Calculated properties

formula	space group	measured	theory	bulk modulus [GPa]
MoNb4Si2P	No. 140	-	r2SCAN	217
CoSbTe	No. 198	-	r2SCAN	100
PtGeS	No. 29	-	r²SCAN+rVV10	154
HfCu2O3	No. 185	-	r²SCAN+U	112
GaScO3	No. 160	-	r2SCAN	202
Bi3Ga8Sb5	No. 1	-	r²SCAN+rVV10	51
Fe2Mo2V2Si5	No. 72	-	PBEsol	223
TiGeO4	No. 65	-	r2SCAN	241
Rh2Te	Pnma	-	PBEsol	182
HfKSb	No. 129	-	r2SCAN	27
YKTe4	No. 125	-	r²SCAN+rVV10	31
La2Ba3Ge2Te4	No. 160	-	r²SCAN+rVV10	43
Ta2Ti2PbCa2O12	No. 1	-	r2SCAN	145
alpha-plumbic oxide	-	bulk modulus = 141 GPa (II)	r²SCAN+rVV10	125
Sc3Mg7N2	P63/mmc	-	r2SCAN	63
Hf2BN	No. 166	-	r2SCAN	222
Re4MgSc5	No. 123	-	PBEsol	92
W3MoS8	P-6m2	-	r²SCAN+rVV10	60
SrB3C3	No. 223	-	r2SCAN	231
Zr2CaN3	No. 12	-	r2SCAN	205
lithium vanadium disulfide	No. 194	-	r2SCAN	62
CdMg2As2	No. 156	-	r²SCAN+rVV10	61
Pt3NiHf4	No. 25	-	r2SCAN	183
Na5Ca4As4O16F	No. 82	-	r2SCAN	72